DFT results

Crystal; Space group; Functional; L*; CIE 1976 a* coordinate; b*; C*
CuGa12Al6; R-3, no. 148; DFT (r2SCAN); 92; 0.00; 0.00; 0.00
Sc4PSe3; Cmmm, no. 65; DFT (r2SCAN); 51; 12; -2; 12
Ti5Mn4; P-3m1; DFT (r2SCAN); 73; 1; -2; 2
VNi7; Fm-3m, no. 225; DFT (r2SCAN); 86; 2; 1; 2
Sr2Pt4Ga3Ge; P-4m2; DFT (r2SCAN); 84; -2; 9; 9
NaLaPd2In4; Amm2, no. 38; DFT (r2SCAN); 78; 0.00; -1; 1
V2AlC MAX phase; P63/mmc; DFT (r2SCAN); 73; -3; -4; 5
YScPd14; P4/mmm, no. 123; DFT (r2SCAN); 78; 3; -5; 6